scalar-relativistic CCSD(T) predicts that a neutral H atom interacting with a neutral Co atom in vacuum (lowest electronic state found, relative to the separate atoms) (remark: not checked against measurements; less sure, as one determinant describes the pair poorly) has an interaction energy ΔE_int at 1.1 Å of 0.129 eV.
scalar-relativistic PBE0 gives a neutral Ba atom interacting with a neutral Au atom in vacuum (lowest electronic state found, relative to the separate atoms) (remark: not checked against measurements) an interaction energy ΔE_int at 0.4 Å of 9194.1 eV, an interaction energy ΔE_int at 0.45 Å of 6438.2 eV, an interaction energy ΔE_int at 0.5 Å of 4662.8 eV, an interaction energy ΔE_int at 0.6 Å of 2593.6 eV, an interaction energy ΔE_int at 0.7 Å of 1496.8 eV and an interaction energy ΔE_int at 0.8 Å of 906.1 eV.
scalar-relativistic Hartree-Fock gives an isolated pair of neutral O and Sb atoms (lowest electronic state found, relative to the separate atoms) (remark: not checked against measurements) an interaction energy ΔE_int at 1.1 Å of 43.71 eV, an interaction energy ΔE_int at 1.2 Å of 25.11 eV, an interaction energy ΔE_int at 1.3 Å of 13.56 eV, an interaction energy ΔE_int at 1.4 Å of 6.654 eV, an interaction energy ΔE_int at 1.5 Å of 2.741 eV and an interaction energy ΔE_int at 1.6 Å of 0.725 eV.
scalar-relativistic CCSD(T) gives a neutral V atom interacting with a neutral Se atom in vacuum (lowest electronic state found, relative to the separate atoms) (remark: not checked against measurements) an interaction energy ΔE_int at 1.6 Å of 4.306 eV, an interaction energy ΔE_int at 1.8 Å of -1.210 eV and an interaction energy ΔE_int at 2 Å of -3.246 eV.
scalar-relativistic LDA predicts that a neutral Be atom interacting with a neutral Hf atom in vacuum (lowest electronic state found, relative to the separate atoms) (remark: not checked against measurements; lacks spin-orbit coupling, which matters here) has an interaction energy ΔE_int at 0.7 Å of 153.0 eV, an interaction energy ΔE_int at 0.8 Å of 92.95 eV, an interaction energy ΔE_int at 0.9 Å of 56.61 eV, an interaction energy ΔE_int at 1 Å of 34.48 eV, an interaction energy ΔE_int at 1.1 Å of 21.11 eV and an interaction energy ΔE_int at 1.2 Å of 13.08 eV.
scalar-relativistic MP2 gives a neutral Si atom interacting with a neutral In atom in vacuum (lowest electronic state found, relative to the separate atoms) (remark: not checked against measurements) an interaction energy ΔE_int at 0.25 Å of 7424.5 eV, an interaction energy ΔE_int at 0.3 Å of 4936.9 eV, an interaction energy ΔE_int at 0.35 Å of 3437.5 eV, an interaction energy ΔE_int at 0.4 Å of 2420.4 eV, an interaction energy ΔE_int at 0.45 Å of 1739.6 eV and an interaction energy ΔE_int at 0.5 Å of 1282.3 eV.
scalar-relativistic r²SCAN gives a neutral Fe atom interacting with a neutral As atom in vacuum (lowest electronic state found, relative to the separate atoms) (remark: not checked against measurements) an interaction energy ΔE_int at 2 Å of -2.023 eV.
scalar-relativistic ωB97M-V gives a neutral Ne atom interacting with a neutral Ti atom in vacuum (lowest electronic state found, relative to the separate atoms) (remark: not checked against measurements) an interaction energy ΔE_int at 0.125 Å of 10904.4 eV, an interaction energy ΔE_int at 0.15 Å of 7949.1 eV, an interaction energy ΔE_int at 0.2 Å of 4573.0 eV, an interaction energy ΔE_int at 0.25 Å of 2850.7 eV, an interaction energy ΔE_int at 0.3 Å of 1906.5 eV and an interaction energy ΔE_int at 0.35 Å of 1350.5 eV.
scalar-relativistic r²SCAN gives a neutral H atom interacting with a neutral Zr atom in vacuum (lowest electronic state found, relative to the separate atoms) (remark: not checked against measurements) an interaction energy ΔE_int at 0.05 Å of 7663.1 eV, an interaction energy ΔE_int at 0.07 Å of 4800.1 eV, an interaction energy ΔE_int at 0.1 Å of 2815.7 eV, an interaction energy ΔE_int at 0.125 Å of 1958.5 eV, an interaction energy ΔE_int at 0.15 Å of 1422.8 eV and an interaction energy ΔE_int at 0.2 Å of 824.9 eV.
scalar-relativistic PBE0 gives a neutral Fe atom interacting with a neutral Cd atom in vacuum (lowest electronic state found, relative to the separate atoms) (remark: not checked against measurements) an interaction energy ΔE_int at 0.7 Å of 585.6 eV, an interaction energy ΔE_int at 0.8 Å of 348.9 eV, an interaction energy ΔE_int at 0.9 Å of 219.6 eV, an interaction energy ΔE_int at 1 Å of 142.8 eV, an interaction energy ΔE_int at 1.1 Å of 93.68 eV and an interaction energy ΔE_int at 1.2 Å of 62.25 eV.
scalar-relativistic PBE0 predicts that a neutral Zr atom interacting with a neutral Nb atom in vacuum (lowest electronic state found, relative to the separate atoms) (remark: not checked against measurements) has an interaction energy ΔE_int at 1.3 Å of 42.62 eV, an interaction energy ΔE_int at 1.4 Å of 24.37 eV, an interaction energy ΔE_int at 1.5 Å of 12.84 eV, an interaction energy ΔE_int at 1.6 Å of 5.730 eV, an interaction energy ΔE_int at 1.8 Å of -1.116 eV and an interaction energy ΔE_int at 2 Å of -3.026 eV.
scalar-relativistic r²SCAN predicts that a neutral Ca atom interacting with a neutral Te atom in vacuum (lowest electronic state found, relative to the separate atoms) (remark: not checked against measurements) has an interaction energy ΔE_int at 1.2 Å of 83.79 eV, an interaction energy ΔE_int at 1.3 Å of 57.06 eV, an interaction energy ΔE_int at 1.4 Å of 39.26 eV, an interaction energy ΔE_int at 1.5 Å of 26.95 eV, an interaction energy ΔE_int at 1.6 Å of 18.44 eV and an interaction energy ΔE_int at 1.8 Å of 7.582 eV.
scalar-relativistic r²SCAN gives a neutral Ca atom interacting with a neutral Hf atom in vacuum (lowest electronic state found, relative to the separate atoms) (remark: not checked against measurements; lacks spin-orbit coupling, which matters here) an interaction energy ΔE_int at 1 Å of 139.8 eV, an interaction energy ΔE_int at 1.1 Å of 90.94 eV, an interaction energy ΔE_int at 1.2 Å of 59.73 eV, an interaction energy ΔE_int at 1.3 Å of 39.68 eV, an interaction energy ΔE_int at 1.4 Å of 26.44 eV and an interaction energy ΔE_int at 1.5 Å of 17.60 eV.
scalar-relativistic Hartree-Fock gives a neutral V atom interacting with a neutral Br atom in vacuum (lowest electronic state found, relative to the separate atoms) (remark: not checked against measurements) an interaction energy ΔE_int at 1.2 Å of 52.93 eV, an interaction energy ΔE_int at 1.3 Å of 36.34 eV, an interaction energy ΔE_int at 1.4 Å of 24.21 eV, an interaction energy ΔE_int at 1.5 Å of 15.79 eV, an interaction energy ΔE_int at 1.6 Å of 9.834 eV and an interaction energy ΔE_int at 1.8 Å of 2.609 eV.
scalar-relativistic LDA gives a neutral Zr atom interacting with a neutral Xe atom in vacuum (lowest electronic state found, relative to the separate atoms) (remark: not checked against measurements) an interaction energy ΔE_int at 0.35 Å of 8358.4 eV, an interaction energy ΔE_int at 0.4 Å of 5732.2 eV, an interaction energy ΔE_int at 0.45 Å of 4112.0 eV, an interaction energy ΔE_int at 0.5 Å of 3060.9 eV, an interaction energy ΔE_int at 0.6 Å of 1768.4 eV and an interaction energy ΔE_int at 0.7 Å of 1034.2 eV.
scalar-relativistic MP2 gives an isolated pair of neutral N and Mn atoms (lowest electronic state found, relative to the separate atoms) (remark: not checked against measurements; far from CCSD(T), as second order isn't enough) an interaction energy ΔE_int at 1.1 Å of 6.764 eV and an interaction energy ΔE_int at 1.2 Å of 1.724 eV.
scalar-relativistic PBE0 gives a neutral N atom interacting with a neutral Zr atom in vacuum (lowest electronic state found, relative to the separate atoms) (remark: not checked against measurements) an interaction energy ΔE_int at 0.45 Å of 802.7 eV, an interaction energy ΔE_int at 0.5 Å of 596.5 eV, an interaction energy ΔE_int at 0.6 Å of 344.8 eV, an interaction energy ΔE_int at 0.7 Å of 200.6 eV, an interaction energy ΔE_int at 0.8 Å of 115.1 eV and an interaction energy ΔE_int at 0.9 Å of 64.18 eV.
scalar-relativistic ωB97M-V gives a neutral Sc atom interacting with a neutral Zr atom in vacuum (lowest electronic state found, relative to the separate atoms) (remark: not checked against measurements) an interaction energy ΔE_int at 0.6 Å of 849.5 eV, an interaction energy ΔE_int at 0.7 Å of 515.3 eV, an interaction energy ΔE_int at 0.8 Å of 315.9 eV, an interaction energy ΔE_int at 0.9 Å of 194.6 eV, an interaction energy ΔE_int at 1 Å of 124.2 eV and an interaction energy ΔE_int at 1.1 Å of 79.73 eV.
scalar-relativistic CCSD(T) gives an isolated pair of neutral He and La atoms (lowest electronic state found, relative to the separate atoms) (remark: not checked against measurements) an interaction energy ΔE_int at 0.35 Å of 672.2 eV, an interaction energy ΔE_int at 0.4 Å of 488.0 eV, an interaction energy ΔE_int at 0.45 Å of 365.9 eV, an interaction energy ΔE_int at 0.5 Å of 280.2 eV, an interaction energy ΔE_int at 0.6 Å of 169.6 eV and an interaction energy ΔE_int at 0.7 Å of 104.9 eV.
scalar-relativistic LDA predicts that a neutral In atom interacting with a neutral Au atom in vacuum (lowest electronic state found, relative to the separate atoms) (remark: not checked against measurements) has an interaction energy ΔE_int at 0.4 Å of 8444.8 eV, an interaction energy ΔE_int at 0.45 Å of 5881.5 eV, an interaction energy ΔE_int at 0.5 Å of 4234.6 eV, an interaction energy ΔE_int at 0.6 Å of 2352.8 eV, an interaction energy ΔE_int at 0.7 Å of 1354.4 eV and an interaction energy ΔE_int at 0.8 Å of 800.6 eV.
scalar-relativistic PBE0 gives a neutral Zr atom interacting with a neutral Re atom in vacuum (lowest electronic state found, relative to the separate atoms) (remark: not checked against measurements; lacks spin-orbit coupling, which matters here) an interaction energy ΔE_int at 1.1 Å of 131.1 eV, an interaction energy ΔE_int at 1.2 Å of 77.97 eV, an interaction energy ΔE_int at 1.3 Å of 45.14 eV, an interaction energy ΔE_int at 1.4 Å of 24.77 eV, an interaction energy ΔE_int at 1.5 Å of 12.30 eV and an interaction energy ΔE_int at 1.6 Å of 4.908 eV.
scalar-relativistic LDA predicts that an isolated pair of neutral Br and Tl atoms (lowest electronic state found, relative to the separate atoms) (remark: not checked against measurements) has an interaction energy ΔE_int at 0.8 Å of 632.6 eV, an interaction energy ΔE_int at 0.9 Å of 388.2 eV and an interaction energy ΔE_int at 1 Å of 241.2 eV.
scalar-relativistic r²SCAN predicts that an isolated pair of neutral Cl and Ar atoms (lowest electronic state found, relative to the separate atoms) (remark: not checked against measurements) has an interaction energy ΔE_int at 1 Å of 86.15 eV, an interaction energy ΔE_int at 1.1 Å of 55.61 eV, an interaction energy ΔE_int at 1.2 Å of 36.73 eV, an interaction energy ΔE_int at 1.3 Å of 25.11 eV, an interaction energy ΔE_int at 1.4 Å of 17.99 eV and an interaction energy ΔE_int at 1.5 Å of 12.80 eV.
scalar-relativistic CCSD(T) gives a neutral Ar atom interacting with a neutral K atom in vacuum (lowest electronic state found, relative to the separate atoms) (remark: not checked against measurements) an interaction energy ΔE_int at 1.6 Å of 15.16 eV, an interaction energy ΔE_int at 1.8 Å of 7.863 eV, an interaction energy ΔE_int at 2 Å of 3.952 eV, an interaction energy ΔE_int at 2.2 Å of 1.951 eV, an interaction energy ΔE_int at 2.4 Å of 0.962 eV and an interaction energy ΔE_int at 2.6 Å of 0.484 eV.
scalar-relativistic r²SCAN predicts that an isolated pair of neutral P and Cs atoms (lowest electronic state found, relative to the separate atoms) (remark: not checked against measurements) has an interaction energy ΔE_int at 0.25 Å of 8603.8 eV, an interaction energy ΔE_int at 0.3 Å of 5734.2 eV, an interaction energy ΔE_int at 0.35 Å of 3900.4 eV, an interaction energy ΔE_int at 0.4 Å of 2732.7 eV, an interaction energy ΔE_int at 0.45 Å of 1984.7 eV and an interaction energy ΔE_int at 0.5 Å of 1489.7 eV.
scalar-relativistic LDA gives a neutral Al atom interacting with a neutral Hg atom in vacuum (lowest electronic state found, relative to the separate atoms) (remark: not checked against measurements) an interaction energy ΔE_int at 1.2 Å of 52.94 eV, an interaction energy ΔE_int at 1.3 Å of 34.54 eV, an interaction energy ΔE_int at 1.4 Å of 22.67 eV, an interaction energy ΔE_int at 1.5 Å of 14.85 eV, an interaction energy ΔE_int at 1.6 Å of 9.622 eV and an interaction energy ΔE_int at 1.8 Å of 3.704 eV.
scalar-relativistic CCSD(T) gives a neutral Ag atom interacting with a neutral Ba atom in vacuum (lowest electronic state found, relative to the separate atoms) (remark: not checked against measurements; less sure, as one determinant describes the pair poorly) an interaction energy ΔE_int at 1.6 Å of 22.21 eV.
scalar-relativistic PBE0 predicts that a neutral Ga atom interacting with a neutral Sr atom in vacuum (lowest electronic state found, relative to the separate atoms) (remark: not checked against measurements) has an interaction energy ΔE_int at 0.6 Å of 1058.2 eV, an interaction energy ΔE_int at 0.7 Å of 584.2 eV, an interaction energy ΔE_int at 0.8 Å of 342.9 eV, an interaction energy ΔE_int at 0.9 Å of 213.6 eV, an interaction energy ΔE_int at 1 Å of 139.0 eV and an interaction energy ΔE_int at 1.1 Å of 92.72 eV.
scalar-relativistic ωB97M-V predicts that an isolated pair of neutral K and Pb atoms (lowest electronic state found, relative to the separate atoms) (remark: not checked against measurements; lacks spin-orbit coupling, which matters here) has an interaction energy ΔE_int at 1 Å of 190.1 eV, an interaction energy ΔE_int at 1.1 Å of 128.8 eV, an interaction energy ΔE_int at 1.2 Å of 88.71 eV, an interaction energy ΔE_int at 1.3 Å of 61.64 eV, an interaction energy ΔE_int at 1.4 Å of 43.06 eV and an interaction energy ΔE_int at 1.5 Å of 30.19 eV.
scalar-relativistic LDA predicts that a neutral Sr atom interacting with a neutral Ir atom in vacuum (lowest electronic state found, relative to the separate atoms) (remark: not checked against measurements; lacks spin-orbit coupling, which matters here) has an interaction energy ΔE_int at 1.8 Å of -0.527 eV, an interaction energy ΔE_int at 2 Å of -3.110 eV and an interaction energy ΔE_int at 2.2 Å of -3.964 eV.
scalar-relativistic r²SCAN gives a neutral Li atom interacting with a neutral Te atom in vacuum (lowest electronic state found, relative to the separate atoms) (remark: not checked against measurements) an interaction energy ΔE_int at 0.35 Å of 911.7 eV, an interaction energy ΔE_int at 0.4 Å of 654.6 eV, an interaction energy ΔE_int at 0.45 Å of 487.1 eV, an interaction energy ΔE_int at 0.5 Å of 372.0 eV, an interaction energy ΔE_int at 0.6 Å of 224.3 eV and an interaction energy ΔE_int at 0.7 Å of 137.0 eV.
scalar-relativistic MP2 predicts that a neutral O atom interacting with a neutral As atom in vacuum (lowest electronic state found, relative to the separate atoms) (remark: not checked against measurements) has an interaction energy ΔE_int at 0.45 Å of 733.2 eV, an interaction energy ΔE_int at 0.5 Å of 535.7 eV, an interaction energy ΔE_int at 0.6 Å of 304.6 eV, an interaction energy ΔE_int at 0.7 Å of 183.0 eV, an interaction energy ΔE_int at 0.8 Å of 109.8 eV and an interaction energy ΔE_int at 0.9 Å of 62.39 eV.